Calculations on the reaction of TaCl₅ with HI to form TaCl₄I and HCl in the gas phase with PW6B95-D3(BJ)//ωB97X-D3(BJ) (remark: the same calculation in ωB97M-V missed its lab check on activation energies) yield an activation enthalpy at 298 K (from separated reactants, singlet path) of 20.7 kJ/mol.

Calculations on dichlorobis(cyclopentadienyl)hafnium adsorbed on a full inhibitor layer of (dimethylamino)trimethylsilane (bound by SiMe3(NMe2) + H* → SiC3H9* + C2H7N; 2.8 per nm²), less one molecule per cell, on amorphous SiO₂ with 4.1 OH/nm² (1.45 nm² cell) with r²SCAN+rVV10 (remark: not checked against measurements; one patch of a glass that a learned potential made; the slab has a lower form) yield a molecular adsorption energy (negative if bound) of -0.85 eV.

Calculations on the reaction H* + H* → H2(g) (recombinative desorption) at the two atoms of one dimer (Si-H and Si-H) on H-covered Si(001)-2×1, strained by −1.5% in its plane (2.29 nm² cell) with r²SCAN+rVV10 (remark: this method missed its lab check on barriers) yield an activation barrier of 2.69 eV and a reverse barrier (from the adsorbed products) of 0.52 eV.

Calculations on gaseous In(tBu)2 (name: bis(tert-butyl)indium) with binary-encounter-Bethe (BEB) theory on Hartree-Fock orbitals with an ωB97M-V threshold (remark: not checked against measurements) yield a peak total electron-impact ionization cross section of 26.1 Å² and an electron energy at the peak of the ionization cross section of 73 eV.

With PBEsol, we obtain for O on C's site in 4H-SiC (P63mc) (4H polytype, hexagonal (h) C site, charge +1, 1 unpaired electron) (remark: from a small supercell, whose images affect the defect strongly) an on-site force constant of O (softest direction) of 4.3 eV/Å², an on-site force constant of O (intermediate direction) of 10.3 eV/Å² and an on-site force constant of O (stiffest direction) of 11.1 eV/Å².

With transition-state theory on r²SCAN+rVV10, we obtain for a single Rh atom adsorbed at the B step edge (triangular microfacet) of Cu(111) (remark: this method missed its lab check on barriers; the adatom is metastable, as it's lower once it enters or rearranges the surface) a rate per path of descending the step by a hop (25 °C) of 0.047 s⁻¹, a rate per path of descending the step by a hop (100 °C) of 27 s⁻¹, a rate per path of descending the step by a hop (250 °C) of 36000 s⁻¹ and a rate per path of descending the step by a hop (400 °C) of 2e+06 s⁻¹.

Calculations on the elementary step SiH₃SiH₂SiH₂(ad) → SiH₂SiH₂(ad) + SiH₃(ad) on TiSi(210) terminated by Si atoms (axis order b < c < a) with optB88-vdW//rev-vdW-DF2 (remark: not checked against measurements; an adsorbate has partly split) yield a reaction energy (each species adsorbed separately) of -0.23 eV.

Calculations on the reaction Si2H6(g) → SiH3* + SiH3* (dissociative adsorption; SiH3 goes to the P atom and SiH3 to the In atom) at the two atoms of one dimer (bare In and bare P) on bare InP (001) slab with a mixed-dimer 2×4 reconstruction (2.77 nm² cell) with transition-state theory on r²SCAN+rVV10 (remark: this method missed its lab check on barriers) yield a log10 of the rate of crossing the barrier in s⁻¹ (from the gas at 1 Torr, per free site, 400 °C) of -3.0, a log10 of the rate of crossing the barrier in s⁻¹ (from the gas at 1 Torr, per free site, 550 °C) of -2.0, a log10 of the rate of crossing the barrier in s⁻¹ (from the gas at 1 Torr, per free site, 700 °C) of -1.4, a log10 of the rate constant of crossing the barrier in s⁻¹ (from the adsorbed state, 400 °C) of 5.3, a log10 of the rate constant of crossing the barrier in s⁻¹ (from the adsorbed state, 550 °C) of 6.5 and a log10 of the rate constant of crossing the barrier in s⁻¹ (from the adsorbed state, 700 °C) of 7.4.

Calculations on atomic N adsorbed on hydroxylated anatase TiO2(001), with 4.7 terminal OH per nm² (coverage 0.78 per nm², reacted: NH (with H from the surface, on O and Ti)) with rev-vdW-DF2//r²SCAN+rVV10 (remark: not checked against measurements; the real surface's reconstruction is left out; other products may be lower) yield a reactive adsorption energy from the gas (negative if exothermic) of -2.33 eV.

Calculations on Si_Ru at the (101̄1) CTB in Ru (P6₃/mmc) with r2SCAN (remark: not checked against measurements) yield a segregation energy (on the tighter site in the fault plane, negative if bound) of -0.792 eV.

With RPBE//r²SCAN+rVV10, we obtain for the etch step *MoBr2 + *Br → MoBr3(g) (the Mo is an adatom, and takes Br from the terrace) on Mo(110) with 0.9×10¹⁴ cm⁻² Br adsorbed on the terrace (1.12 nm² cell) (remark: not checked against measurements; other bonds change too) a reaction energy (to the adsorbed products, before desorption) of 0.58 eV.

Calculations on gaseous GaH3(AsH3) (name: (arsine)trihydridogallium) with ωB97X-D3(BJ) yield a Ga-H distance (center to ligand) of 1.573 Å, a Ga-As distance of 2.606 Å, a As-Ga-H angle of 97 degrees and a H-Ga-H angle of 119 degrees.

With r2SCAN, we obtain for an In atom (with a share of the trapped electrons; neighbours O at 2.05, 2.15, 2.21 and 2.24 Å; nearest metal Ga at 2.60 Å; 4.67 Å from the defect) at an O vacancy holding one H (charge -1; as H on metal; the missing O was bonded to 2 In, 1 Ga and 1 Zn; nearest metals In at 2.0 Å, Zn at 2.0 Å, Ga at 2.5 Å, In at 2.6 Å and Zn at 3.1 Å) in amorphous InGaZnO_x (In/Ga/Zn molar ratio 1/3/6) (remark: such values missed their lab check, which had only other elements; a learned potential made the glass; the structure isn't a minimum in HSE06; metals trap two of the electrons, and in HSE06 such forms are almost never as stable as charge +1; includes a lasting rearrangement of the glass; the sign means little, as η is near 1) a quadrupole coupling C_Q of ¹¹⁵In of -159 MHz and a field-gradient asymmetry η of 0.88.

With r2SCAN, we obtain for an O atom (bonded to 2 In and 2 Ga; to 1 In and 2 Ga without the defect; 3.92 Å from the defect) at an O vacancy holding one H (charge +1; as H on metal; the missing O was bonded to 3 Ga; nearest metals Ga at 1.7 Å, Ga at 2.0 Å, Ga at 2.2 Å, Ga at 3.5 Å and Ga at 3.5 Å) in amorphous InGaZnO_x (In/Ga/Zn molar ratio 1/3/2) (remark: such values missed their lab check; a learned potential made the glass) a quadrupole coupling C_Q of ¹⁷O of 2.15 MHz and a field-gradient asymmetry η of 0.64.

With r²SCAN ΔSCF, we obtain for an O atom (neighbours Ga at 1.85 Å (which has 4 O), Zn at 2.03 Å (4 O), In at 2.13 Å (5 O); 3.26 Å from the defect) at an O vacancy (charge +2; the missing O was bonded to 3 In; nearest metals In at 2.3 Å, In at 2.5 Å, In at 3.0 Å, In at 3.2 Å and In at 3.3 Å) in amorphous InGaZnO_x (In/Ga/Zn molar ratio 5/1/6) (remark: not checked against measurements; a learned potential made the glass; includes a lasting rearrangement of the glass; without the cell's charged background, about 0.2 eV higher per unit of positive charge) a core-level O 1s binding-energy shift (relative to its element's mean in the defect-free film) of -0.05 eV.

With ωB97M-V//ωB97X-D3(BJ), we obtain for the gas-phase dissociation Ta(GeH3)Cl4 → TaCl4 + GeH3 (remark: not checked against measurements) a bond dissociation energy at 0 K of 1.69 eV.

With ωB97M-V//ωB97X-D3(BJ), we obtain for O loss from SO(OH)⁺ to give S(OH)⁺ in the gas phase (remark: not checked against measurements) a dissociation energy at 0 K of 5.63 eV.

With RPBE//rev-vdW-DF2, we obtain for atomic I adsorbed on Ru/Si-terminated CsCl-type RuSi(110) precovered with 2.9 Me-amd per nm² (1.7 nm² cell, Me-amd: N,N'-dimethylacetamidinate) (remark: the same calculation in rev-vdW-DF2 missed its lab check on clean surfaces; the layer rearranges into a higher form than its reference, and a lower one may exist; the clean surface's cell may differ in width) a change in adsorption energy from the clean surface (positive if weaker) of 0.60 eV.

With r2SCAN, we obtain for shear displacement of 1/2[11̄0] across the (110) slip plane in ZnSe (F4̄3m) a slip vector length of 4.007 Å.

With PBEsol on r²SCAN geometries, we obtain for Ir-site Sn at the (111) ISF in Ir (Fm3̄m) (remark: not checked against measurements) a segregation energy (on the site nearest the fault plane, negative if bound) of -0.275 eV.

Calculations on gaseous ZrCp⁻ (triplet, anion of: (cyclopentadienyl)zirconium) with PBE0-D3(BJ)//ωB97X-D3(BJ) yield an electronic energy of the quintet relative to the triplet of 0.17 eV.

Calculations on an additional O atom in a-Ta₂N (in one cell, at the most stable site, with nearby atoms Ta 2.07, Ta 2.11, Ta 2.12, Ta 2.14 Å away, without zero-point energy) with RPBE on rescaled r²SCAN geometries (remark: not checked against measurements; the glass itself settled at a site, which makes this unsure; a learned potential made the glass) yield a solution energy at the most stable site (per atom, from triplet O2 gas) of -3.52 eV.

Calculations on the gas-phase reaction GaCl2(OPh) → GaCl2 + OPh with a collision-limit estimate on ωB97M-V//PBE0-D3(BJ) (remark: not checked against measurements) yield a log10 of an upper bound on the high-pressure rate constant in s⁻¹ (200 °C) of -12.1, a log10 of an upper bound on the high-pressure rate constant in s⁻¹ (300 °C) of -6.6 and a log10 of an upper bound on the high-pressure rate constant in s⁻¹ (400 °C) of -2.7.

With HSE06, we obtain for one F atom replacing one O atom in a-InGaZnO₄ at a reduced density of 4.75 g/cm³ (at an O site originally bonded to Zn at 1.95 Å, Zn at 2.00 Å, Zn at 2.05 Å, In at 2.06 Å) (remark: a learned potential made the glass; not checked against measurements; one site in one model) a reaction energy of filling the O vacancy (negative if favourable) (from ½F2, charge 0 when empty and +1 when filled, Fermi level at the conduction band minimum) of -4.32 eV and a reaction energy of filling the O vacancy (negative if favourable) (from ½F2, charge +2 when empty and +1 when filled, Fermi level at the conduction band minimum) of -4.66 eV.